Simulation summary

Task: estimate the PBE result for B3Co7Tm2 (No. 191).
Answer: average volume per atom 11.4 Å^3/atom